DFT results

formula, system, theory, remark, "mean position of the Sn p level within the valence band, referenced to Ev [eV]", bottom of the Sn p level in the valence band (above the valence band edge) [eV], top of the Sn p level in the valence band above the valence band edge [eV], occupation of the Sn p-like state in the valence band [%], share on Sn of the Sn p level in the valence band [%]
diamond (Fd-3m) with Sn on 3.12% of the C sites (5.5×10²¹ cm⁻³), "periodic array of neutral dopants, at the undoped r2SCAN lattice, no spin-orbit coupling", r²SCAN, not checked against measurements, -1.42, -1.74, -0.97, 100, 29